Au$_{3}$Ba$_{2}$Ga$_{4}$In [P$\bar{4}$m2] / r2SCAN+SOC / density of states within about 0.4 eV of the Fermi level: 0.473 states/eV per atom
rock-salt CdSe, Sn$_{\mathrm{Se}}$, site fraction 1/16 / HSE (remark: doubtful: the average over energy may be far from the value at the Fermi level itself, and can even change the other way) / density of states within about 0.4 eV of the Fermi level: 0.244 states/eV per atom
InLa$_{3}$O$_{3}$ [C2/m], neutral C$_{\mathrm{i}}$, supercell of 28 atoms / r2SCAN+D3(BJ)-ATM (remark: doubtful) / density of states within about 0.4 eV of the Fermi level: 0.236 states/eV per atom
Ag3Pt2Cu3 [C2/m] / BEEF-vdW / density of states within about 0.4 eV of the Fermi level: 0.357 states/eV per atom / energy of mixing from Pt5Cu3 and Ag5Cu3 in the R-3m structure: 15.52 meV/atom
IrTe$_{3}$Y$_{4}$ [Cmmm], neutral V$_{\mathrm{Y}}$ (next to 1 Ir and 5 Te), supercell of 32 atoms / SG4 / density of states within about 0.4 eV of the Fermi level: 0.572 states/eV per atom
Sc2CrC2 [C2/m], Mn substituting for Cr, 1 in 6 / HSE12s / density of states within about 0.4 eV of the Fermi level: 0.420 states/eV per atom
Ni3GaB [R-3m] / EV93 / density of states within about 0.4 eV of the Fermi level: 0.553 states/eV per atom
Al$_{5}$CoNi$_{3}$Pt [P4mm], neutral V$_{\mathrm{Al}}$ (site 5 of 5), supercell of 40 atoms / r²SCAN / density of states within about 0.4 eV of the Fermi level: 0.469 states/eV per atom
LaZrGe [P4/nmm], neutral La interstitial, 24-atom cell / vdW-DF / density of states within about 0.4 eV of the Fermi level: 0.949 states/eV per atom
HfNScZr$_{2}$ [P2/m], Sn$_{\mathrm{Zr}}$, site fraction 1/12 / HSE / density of states within about 0.4 eV of the Fermi level: 0.639 states/eV per atom
AlBCr [P2/m] / HSE / density of states within about 0.4 eV of the Fermi level: 0.408 states/eV per atom
Ga$_{6}$Ti [P6$_{3}$/mmc], Mg$_{\mathrm{Ti}}$, site fraction 1/6 / GGA-PBEsol / density of states within about 0.4 eV of the Fermi level: 0.372 states/eV per atom
AsGaInN [Cm], neutral Ga$_{\mathrm{In}}$ (next to 1 As and 3 N), supercell of 32 atoms / r²SCAN / density of states within about 0.4 eV of the Fermi level: 0.111 states/eV per atom
D03 Fe$_{3}$Si, W$_{\mathrm{Fe}}$ (next to 4 Fe and 4 Si), site fraction 1/24 / AM05 / density of states within about 0.4 eV of the Fermi level: 0.864 states/eV per atom / spin polarisation near the Fermi level: -3.05 % / net spin moment of the cell: 39.44 μB / largest spin moment on one atom: 2.545 μB
ScHf3N2 [P-3m1] / MS0 / density of states within about 0.4 eV of the Fermi level: 0.671 states/eV per atom
GaRu$_{2}$Sc$_{4}$Zn [R$\bar{3}$m] / r2SCAN+D3(BJ)-ATM / density of states within about 0.4 eV of the Fermi level: 0.504 states/eV per atom
Pd$_{3}$V [Pm$\bar{3}$m], Lu$_{\mathrm{V}}$, site fraction 1/8 / r²SCAN / density of states within about 0.4 eV of the Fermi level: 0.799 states/eV per atom / spin polarisation near the Fermi level: 54.60 % / net spin moment of the cell: 10.4 μB / largest spin moment on one atom: 1.813 μB
Pd$_{4}$Ti$_{3}$ [R$\bar{3}$], neutral V$_{\mathrm{Pd}}$ (8-fold site), supercell of 28 atoms / HSE / density of states within about 0.4 eV of the Fermi level: 0.572 states/eV per atom
IrMoRuW [Pmmm], In$_{\mathrm{Ru}}$, site fraction 1/8 / GGA-PBEsol / density of states within about 0.4 eV of the Fermi level: 0.698 states/eV per atom
Pd6SnSb2 [P-62m], neutral Sb-on-Pd antisite (12-fold site), 27-atom cell / v2-sregTM / density of states within about 0.4 eV of the Fermi level: 0.394 states/eV per atom
TiNb2Mo3 [P4/mmm], Cr substituting for Nb, 1 in 8 / GGA-PBEsol / density of states within about 0.4 eV of the Fermi level: 0.962 states/eV per atom
Al$_{6}$Cu$_{3}$Ru [P3m1] / GGA-PBEsol / density of states within about 0.4 eV of the Fermi level: 0.220 states/eV per atom
α-MoB2 [P6/mmm], Sc substituting for Mo, 1 in 8 / r²SCAN / density of states within about 0.4 eV of the Fermi level: 0.412 states/eV per atom
Co$_{4}$PSi$_{3}$Y$_{2}$ [P4mm] / optPBE-vdW / density of states within about 0.4 eV of the Fermi level: 0.639 states/eV per atom / spin polarisation near the Fermi level: 7.09 % / largest spin moment on one atom: 0.272 μB